Simulation summary

- aqueous Y-O scission with OH⁻ as the etching species (YCl2(H2O)-OY(OH)2(H2O) cluster for Y2O3), extra explicit H2O: 3, etchant: 1 mol/L, reaction type: hydrolysis: ωB97M-V/C-PCM//B3LYP-D4 (remark: this method missed its lab check; the change with temperature is unreliable; the metal has fewer neighbors than in many solids, so may react far more easily than its film; the metal may hold too few waters; ωB97M-V's barriers on metals are below measured ones; forms with a further bridge, which can be much lower, were left out) log10 of the Eyring rate per bond in s⁻¹ (80 °C, 1 mol/L of etchant) 5.3
- aqueous Al-N scission with HF2⁻ as the etching species (AlCl2(H2O)-NHAl(OH)2(H2O) cluster for AlN), pathway with the entering group first bound to the metal, at 1 M etchant with 3 more explicit waters: r²SCAN-D4/SMD//B3LYP-D4 (remark: this method missed its lab check; the change with temperature is unreliable; the metal has fewer neighbors than in many solids, so may react far more easily than its film; the metal may hold too few waters; ωB97M-V's barriers on metals are below measured ones; forms with a further bridge, which can be much lower, were left out) log10 of the Eyring rate per bond in s⁻¹ (80 °C, 1 mol/L of etchant) 5.6
- aqueous cleavage of the Ge-Si bond of Ge(OH)-Si at a corner of a ten-atom cage cut from silicon and capped with H, as on a (111) face, with Si elsewhere (a cluster model of SiGe) by HF2⁻, 1 M etchant, +3 explicit H2O, direct reaction, no adduct formed: PBE0-D3(BJ)/SMD//B3LYP-D4 (remark: this method missed its lab check; the change with temperature is unreliable; a lower path may exist; ωB97M-V's barriers for Ge and SiGe are far above those from measured etch rates) log10 of the Eyring rate per bond in s⁻¹ (80 °C, 1 mol/L of etchant) -10.8
- aqueous reaction Si(NH2)3-NH2 + OH⁻ (Si–N scission, SiN_x cluster model), associative pathway, 2 additional explicit waters, etchant concentration 1 mol/L: ωB97M-V/C-PCM//B3LYP-D4 (remark: this method missed its lab check; the change with temperature is unreliable; ωB97M-V's Si-N barriers are far below those from measured etch rates) log10 of the Eyring rate per bond in s⁻¹ (80 °C, 1 mol/L of etchant) 1.2
- hydrolysis of the Si–H bond of the silicon cluster model Si(SiH3)3-H in water, 1 further explicit water, in pure water, direct path with no adduct: r²SCAN-D4/SMD//B3LYP-D4 (remark: this method missed its lab check; the change with temperature is unreliable) log10 of the Eyring rate per bond in s⁻¹ (80 °C, in pure water) -11.2, log10 of the Eyring rate per bond in s⁻¹ (160 °C, in pure water) -8.0
- the aqueous cleavage of the Si-H bond of Si(SiH3)3-H (a cluster model of silicon) by F⁻, 1 further explicit water, etchant at 1 mol/L, associative path: PBE0-D3(BJ)/SMD//B3LYP-D4 (remark: this method missed its lab check; the change with temperature is unreliable; with so few waters the barrier may be far off) log10 of the Eyring rate per bond in s⁻¹ (80 °C, 1 mol/L of etchant) 0.1
- aqueous acid attack by H3O⁺ on cluster-modeled SiO2 (Si(OSiH3)(OH)2-OSiH3) with hydrolytic Si-O bond rupture, 1 extra explicit H2O, 1 M etchant, associative mechanism: ωB97M-V/C-PCM//B3LYP-D4 (remark: this method missed its lab check; the change with temperature is unreliable; with so few waters the barrier may be far off) log10 of the Eyring rate per bond in s⁻¹ (80 °C, 1 mol/L of etchant) 0.7, log10 of the Eyring rate per bond in s⁻¹ (160 °C, 1 mol/L of etchant) 1.4
- reaction of H2O2 with SnF3–OSn(OH)3 (model compound for SnO2) in water that cleaves the Sn–O linkage but not the reagent's O–O bond, pathway with the entering group first bound to the metal, at 1 M etchant with 3 more explicit waters: LC-ωPBE-D3(BJ)/SMD//B3LYP-D4 (remark: this method missed its lab check; the change with temperature is unreliable; the metal has fewer neighbors than in many solids, so may react far more easily than its film; the metal may hold too few waters; ωB97M-V's barriers on metals are below measured ones; forms with a further bridge, which can be much lower, were left out) log10 of the Eyring rate per bond in s⁻¹ (80 °C, 1 mol/L of etchant) 3.7